Calculated properties

Within PBEsol ΔSCF on r2SCAN+rVV10 geometries, a Pt atom (in C2H6Pt; bonded to 2 C, and to 2 Si of the surface) of reacted Pt(MeCp)Me3 (split into C8H13Pt (on Si) and CH3 (on Si)) on clean Si(100)-p(2×2) with buckled dimers (areal coverage of 0.85 per square nanometer) (remark: not checked against measurements; other products may be lower; less sure for a transition metal in a compound) is found to have a core-level Pt 4f7/2 binding-energy shift (relative to Pt bonded to 8 C in gaseous Pt(MeCp)Me3) of -1.28 eV.
Within B2GP-PLYP-D3(BJ)//ωB97X-D3(BJ), gaseous Ir(NMe2)2 (name: bis(dimethylamido)iridium) (remark: not checked against measurements) is found to have a vertical ionization energy of 7.63 eV, a vertical electron affinity of 1.04 eV, an adiabatic electron affinity of 1.12 eV and an anion vertical detachment energy of 1.09 eV.